Computed values

| crystal | case | theory | remark | bond length Cl-C [Å] | height above the adsorbate-free surface's top heavy atom [Å] |
|---|---|---|---|---|---|
| uncovered (111) face of copper | Cl atom (bonded to C; one of 2 alike) of intact adsorbed CCl4, surface coverage 1.14 nm⁻² | r²SCAN+rVV10 | at best metastable, as a reacted form is lower | 1.76 | 5.1 |